Simulation summary

r2SCAN+D3(BJ)+SOC gives Mg2Y3Au3In (Amm2) a calculated band gap of 0.00 eV.
PET-OMat-S (machine-learned potential) predicts that the (11-20) surface of CaRhSb2 (R3m) (8.5 Å film) has a surface energy of 0.62 J/m2.
SevenNet-l3i5 (machine-learned potential) predicts that the neutral point defect V_W in orthorhombic PtIr₃Mo₂W₂ (Pmm2) (supercell size: 32 atoms, reference: pure elements) has a formation energy of 1.70 eV.
rVV10 gives triclinic Te₂As₂S (P1̄) a bulk modulus of 22 GPa.
HISS gives monoclinic Ti₂Hf₃S₁₀ (C2/m) a calculated smallest direct gap of 1.641 eV.
rev-vdW-DF2 predicts that cubic IrTi₃ (Fm3̄m) has a density of states within about 0.4 eV of the Fermi level of 1.485 states/eV per atom.
DFT (LDA) gives rhombohedral SnAsTe₃ (R3m) (remark: doubtful: it includes the strain energy of another functional's geometry) a formation energy of -0.08 eV/atom.
DFT-HSE06 predicts that a tetragonal Nb₂TaO₆(001) slab (P4₂/mnm) (4.4 Å slab) (remark: doubtful: it includes the strain energy of another functional's geometry) has a surface energy of 1.49 J/m2.
DFT-PBEsol gives a rhombohedral NiFe₄(0001) slab (R3̄m) (10.0 Å slab) (remark: doubtful) a net magnetic moment of 0.07 μB/atom.
r2SCAN+D3(BJ) gives triclinic Mo₄S₆TeSe (P1) a mean electron effective mass of 0.70 m_e.
DFT-PBEsol gives a cubic RuBa₂LiO₆(110) slab (Fm3̄m) (11.3 Å slab) (remark: doubtful) a work function of 4.86 eV.
vdW-DF-cx gives a tetragonal PtRh(110) slab (I4₁/amd) (9.5 Å slab) a density of states within about 0.2 eV of the Fermi level of 1.770 states/eV per atom.
DFT-r2SCAN gives the (11-20) surface of SrIrCuZn (R3m) (4.3 Å film) a surface energy of 1.11 J/m2.
DFT-PBEsol predicts that tetragonal AlFe₃Si₂ (P4/mmm) has a density of states within about 0.2 eV of the Fermi level of 0.626 states/eV per atom, a shear modulus (Hill average) of 144.9 GPa, a Young's modulus (Hill average) of 361.4 GPa, an elastic constant C11 of 422.0 GPa, an elastic constant C12 of 153.9 GPa and an elastic constant C13 of 147.6 GPa.
DFT-HSE06 predicts that triclinic CdGeAsP (P1) has a calculated band gap of 0.00 eV.
DFT-r2SCAN predicts that an orthorhombic Ru₂BaGe₂(010) slab (Fddd) (10.5 Å slab) has a surface energy of 1.56 J/m2.
r2SCAN+SOC predicts that monoclinic Ti₂WSiC₄ (Pm) (remark: doubtful: it includes the strain energy of another functional's geometry) has a formation energy of -0.07 eV/atom.
DFT-PBEsol gives the (100) surface of RuCoNi (C2/m) (10.5 Å film) a net magnetic moment of 0.45 μB/atom.
DFT-r2SCAN gives the (100) surface of SrMgPd (Pnma) (7.5 Å film) a surface energy of 0.86 J/m2.
PBEsol+D3(BJ) predicts that the point defect Sn_B in chalcopyrite CuBS₂ (1 in every 8 substituted) (remark: doubtful) has a net spin moment of the cell of 0.037 μB and a largest spin moment on one atom of 0.006 μB.
HSE12s gives a (100) film of RuCoNiAl (about 7 Å thick) a calculated band gap of 0.00 eV.
SevenNet-0 (machine-learned potential) gives a tetragonal SnIn₂Ti₅(100) slab (I4/mmm) (8.3 Å slab) a surface energy of 1.34 J/m2.
HLE16 gives the point defect Cd_Li in orthorhombic BeLiSb (Cmc2₁) (1 in every 8 substituted) a calculated gap between filled and empty levels of 0.000 eV.
AM05 gives the point defect Zr_Mg in antifluorite magnesium germanide (Fm3̄m) (1 in every 16 substituted) (remark: doubtful) a substitution energy of 0.42 eV.